[DFT-LDA] Co1 Ge4 Ni7 in Pm, neutral vacant germanium site (site 2 of 4), 24-site supercell, all Δμ = 0 relative to the elemental phases (remark: doubtful: it includes the strain energy of another functional's geometry): defect formation energy = 2.6 eV
[HSE06 hybrid DFT] Zr2NbIn in P4/mmm, (110) surface, 5.0 Å film: density of states within about 0.2 eV of the Fermi level = 0.924 states/eV per atom
[SevenNet-l3i5 (machine-learned potential)] Ge1 Si15 in Pmm2, neutral vacant silicon site (site 3 of 11), 32-atom supercell, Ge-rich conditions: defect formation energy = 2.3 eV
[DFT (PBEsol)] Al2 In2 P1 Sb3 in Pm, neutral vacant antimony site (site 1 of 3), simulation box of 32 atoms (remark: doubtful): net spin moment of the cell = 0.295 μB, largest spin moment on one atom = 0.027 μB